Computed values

Compound, System, Theory, Remark, Result
bare Ru(0001) slab, "1-hexyne adsorbed, 1.01 nm² slab cell, gas phase at 10 Pa", transition-state theory on r2SCAN+rVV10, -, "log10 of the equilibrium site occupancy (fraction of sites) by the intact molecule at 250 °C, neglecting reactions 0.0"
bare TiN(100) surface, "tricarbonyl(2,3-dimethylbutadiene)ruthenium adsorbed on a full inhibitor layer of butanethiol (bound by BuSH → C4H9S* + ½ H2; 5.6 per nm²), less one molecule per cell,, 1.78 nm² slab cell, gas phase at 10 Pa", transition-state theory on r2SCAN+rVV10, not checked against measurements; its electronic state is in doubt; the reference layer relaxed to a lower form; with estimated vibrations, "log10 of the equilibrium site occupancy (fraction of sites) by the intact molecule at 250 °C, neglecting reactions -10.7"
amorphous HfO2 with 6.7 OH per nm², "MoCl5 adsorbed on a full inhibitor layer of acetylacetone (enol) (bound by Hacac + OH* → C5H7O2* + H2O; 3.3 per nm²), less one molecule per cell,, 1.19 nm² cell, gas at 10 Pa", transition-state theory on optB88-vdW//r2SCAN+rVV10, not checked against measurements; one patch of a glass that a learned potential made; with estimated vibrations, "log10 of the equilibrium site occupancy (fraction of sites) by the intact molecule at 400 °C, neglecting reactions -6.3"
bare Cu(111) slab, "(cyclopentadienyl)tris(dimethylamido)hafnium adsorbed on a full inhibitor layer of benzotriazole (bound by benzotriazole → C6H4N3* + ½ H2; 4.7 per nm²), less one molecule per cell,, 1.48 nm² slab cell, gas phase at 10 Pa", transition-state theory on r2SCAN+rVV10, not checked against measurements; with estimated vibrations, "log10 of the equilibrium site occupancy (fraction of sites) by the intact molecule at 250 °C, neglecting reactions -8.1"
α-cristobalite SiO₂(101) with a surface Si-H density of 4.9 nm⁻², "MoOCl4 adsorbed, 1.63 nm² slab cell, gas phase at 10 Pa", transition-state theory on HSE06-D3(BJ)//r2SCAN+rVV10, not checked against measurements, "log10 of the equilibrium site occupancy (fraction of sites) by the intact molecule at 250 °C, neglecting reactions -7.0"
bare W(110) slab, "HfCl4 adsorbed on a full inhibitor layer of hexafluoroacetylacetone (enol) (bound by Hhfac → C5HO2F6* + ½ H2; 2.0 per nm²), less one molecule per cell,, 1.48 nm² slab cell, gas phase at 10 Pa", transition-state theory on rev-vdW-DF2//r2SCAN+rVV10, not checked against measurements; with estimated vibrations, "log10 of the equilibrium site occupancy (fraction of sites) by the intact molecule at 250 °C, neglecting reactions 0.0"
bare Mo(110), "Mo(CO)6 adsorbed on a full inhibitor layer of pivalic acid (bound by tBuCOOH → C5H9O* + O* + ½ H2; 2.6 per nm²), less one molecule per cell,, 1.54 nm² cell, gas at 10 Pa", transition-state theory on r2SCAN+rVV10, not checked against measurements; with estimated vibrations, "log10 of the equilibrium site occupancy (fraction of sites) by the intact molecule at 250 °C, neglecting reactions -7.3"
"bare WC(0001), ending in W", "MoCl5 adsorbed, 0.88 nm² slab cell, gas phase at 10 Pa", transition-state theory on optB88-vdW//r2SCAN+rVV10, "not checked against measurements; a lower, reacted state exists; the adsorbed molecule has a nearly broken bond", "log10 of the equilibrium site occupancy (fraction of sites) by the intact molecule at 250 °C, neglecting reactions 0.0"
amorphous Si3N4 with 4.3 NH2 and 4.3 NH per nm², "bis(tert-butylimido)bis(dimethylamido)molybdenum adsorbed on a full inhibitor layer of butanal (bound by butanal → C4H8O*; 0.9 per nm²), 1.16 nm² cell, gas at 10 Pa", transition-state theory on rev-vdW-DF2//r2SCAN+rVV10, not checked against measurements; crowded by its periodic images; one patch of a glass that a learned potential made; the slab has a lower form; with estimated vibrations, "log10 of the equilibrium site occupancy (fraction of sites) by the intact molecule at 250 °C, neglecting reactions -6.2"
dimerized Si(100)-(2×1) surface saturated with one H atom per dimer atom, "HfCl4 adsorbed, 1.18 nm² slab cell, gas phase at 10 Pa", transition-state theory on r2SCAN+rVV10, not checked against measurements, "log10 of the equilibrium site occupancy (fraction of sites) by the intact molecule at 250 °C, neglecting reactions -8.8"
bare TiC(100) surface, "(dimethylamino)trimethylsilane adsorbed, 1.21 nm² slab cell, gas phase at 10 Pa", transition-state theory on r2SCAN+rVV10, not checked against measurements, "log10 of the equilibrium site occupancy (fraction of sites) by the intact molecule at 250 °C, neglecting reactions -5.3"
amorphous Al2O3 with 7.2 OH per nm², "bis(cyclopentadienyl)dihydridomolybdenum adsorbed on a full inhibitor layer of (dimethylamino)trimethylsilane (bound by SiMe3(NMe2) + H* → SiC3H9* + C2H7N; 2.7 per nm²), less one molecule per cell,, 1.11 nm² cell, gas at 10 Pa", transition-state theory on rev-vdW-DF2//r2SCAN+rVV10, not checked against measurements; one patch of a glass that a learned potential made; the slab has a lower form; with estimated vibrations, "log10 of the equilibrium site occupancy (fraction of sites) by the intact molecule at 250 °C, neglecting reactions -6.5"
AlN(0001) with 75% of the surface Al atoms bearing NH₂ and 25% bearing NH₃, "butylphosphonic acid adsorbed, 1.00 nm² slab cell, gas phase at 10 Pa", transition-state theory on r2SCAN+rVV10, not checked against measurements; the polar slab has an unscreened field, "log10 of the equilibrium site occupancy (fraction of sites) by the intact molecule at 250 °C, neglecting reactions -6.0"
bare Pt(111), "tricarbonyl(trimethylenemethane)ruthenium adsorbed on a full inhibitor layer of bis(dimethylamino)dimethylsilane (bound by SiMe2(NMe2)2 → SiC6H17N2* + ½ H2; 1.2 per nm²), less one molecule per cell,, 1.67 nm² cell, gas at 10 Pa", transition-state theory on r2SCAN+rVV10, not checked against measurements; with estimated vibrations, "log10 of the equilibrium site occupancy (fraction of sites) by the intact molecule at 250 °C, neglecting reactions 0.0"
"native oxide of Co metal (wurtzite CoO(0001) model, 5.7 bridging OH groups per nm²)", "MoO2Cl2 adsorbed on a full inhibitor layer of acetic acid (bound by AcOH + OH* → C2H3O2* + H2O; 5.7 per nm²), less one molecule per cell,, 1.40 nm² slab cell, gas phase at 10 Pa", transition-state theory on optB88-vdW//r2SCAN+rVV10, not checked against measurements; this method nearly closes the oxide's gap; with estimated vibrations, "log10 of the equilibrium site occupancy (fraction of sites) by the intact molecule at 400 °C, neglecting reactions -0.1"
"hydroxylated monoclinic ZrO2(-111), with 4.5 bridging OH per nm²", "MoCl5 adsorbed on a full inhibitor layer of butylphosphonic acid (bound by BuPO3H2 + OH* → PC4H10O3* + H2O; 4.5 per nm²), less one molecule per cell,, 1.33 nm² cell, gas at 10 Pa", transition-state theory on r2SCAN+rVV10, not checked against measurements; the reference layer relaxed to a lower form; with estimated vibrations, "log10 of the equilibrium site occupancy (fraction of sites) by the intact molecule at 400 °C, neglecting reactions -8.4"